Al-Ti compound Al₂Ti (Cmmm), Al vacancy, with the a axis shorter than b
functional: r2SCAN
remark: not checked against measurements
activation volume of migration along the b axis: 2.6 Å3
Vineyard attempt frequency along b: 11 THz
magnitude of the imaginary frequency at the saddle point along b: 5.1 THz

ScSi (scandium monosilicide) (Cmcm), Sc–Si vacancy pair
functional: r2SCAN
remark: not checked against measurements; a lower path may exist; uses lower magnetic states in which it wasn't relaxed
activation volume of migration along the b axis: 4.0 Å3
Vineyard attempt frequency along b: 11 THz
magnitude of the imaginary frequency at the saddle point along b: 3.1 THz

Pt2Al3 (P-3m1), interstitial Al
functional: r2SCAN
remark: not checked against measurements
in-plane migration volume ΔVm (basal plane): 3.6 Å3
Vineyard attempt frequency in the basal plane: 1.4 THz
magnitude of the imaginary frequency at the saddle point for basal-plane migration: 3.4 THz

Mo3Al (Pm-3n), Al vacancy
functional: r2SCAN
remark: not checked against measurements
migration volume ΔVm: 5.9 Å3
Vineyard attempt frequency: 1000 THz
magnitude of the imaginary frequency at the saddle point: 2.9 THz

RhSi (rhodium silicide) (Pnma), Rh vacancy
functional: r2SCAN
remark: not checked against measurements; a lower path may exist
ΔVm along a: 3.8 Å3
Vineyard attempt frequency along a: 49 THz
magnitude of the unstable-mode frequency at the saddle point along the a direction: 3.2 THz

Ru-Al compound Ru₂Al₃ (I4/mmm), Ru_Al-V_Al pair
functional: r2SCAN
remark: not checked against measurements; its lowest form is Ru vacancy plus 2 × Ru on Al's site; uses lower magnetic states in which it wasn't relaxed
in-plane migration volume ΔVm (basal plane): -1.2 Å3
Vineyard attempt frequency in the basal plane: 110 THz
magnitude of the imaginary frequency at the saddle point for basal-plane migration: 4.4 THz

Ni₂Si (dinickel silicide) (Pnma), Si_Ni-V_Ni pair
functional: r2SCAN
remark: not checked against measurements
activation volume of migration along the b axis: 5.5 Å3
Vineyard attempt frequency along b: 0.66 THz
magnitude of the imaginary frequency at the saddle point along b: 2.8 THz

Al-Ni compound Al₃Ni (Pnma), Al_Ni-V_Ni pair
functional: r2SCAN
remark: not checked against measurements; a lower path may exist
migration volume ΔVm along [001]: 7.8 Å3
Vineyard prefactor of the jump rate, c-axis hop: 85 THz
magnitude of the imaginary frequency at the saddle point along c: 3.6 THz

Al2Ca (Fd-3m), interstitial Al
functional: r2SCAN
remark: not checked against measurements
migration volume ΔVm: 4.2 Å3
Vineyard attempt frequency: 0.45 THz
magnitude of the imaginary frequency at the saddle point: 0.6 THz

Au-Al compound AuAl (P2₁/m), native Au interstitial, cell with β = 92°
functional: r2SCAN
remark: not checked against measurements
activation volume of migration along the b axis: -2.2 Å3
Vineyard attempt frequency along b: 4.4 THz
magnitude of the imaginary frequency at the saddle point along b: 0.1 THz

TiSi₂ (titanium disilicide) (Fddd), native Si interstitial, with a the shortest axis and c the longest
functional: r2SCAN
remark: not checked against measurements
activation volume of migration along the b axis: 0.8 Å3
Vineyard attempt frequency along b: 3.0 THz
magnitude of the imaginary frequency at the saddle point along b: 2.6 THz

ruthenium silicide Ru₂Si (Pnma), native Si interstitial
functional: r2SCAN
remark: not checked against measurements; a lower path may exist
ΔVm along a: -0.1 Å3
Vineyard attempt frequency along a: 9.1 THz
magnitude of the unstable-mode frequency at the saddle point along the a direction: 1.9 THz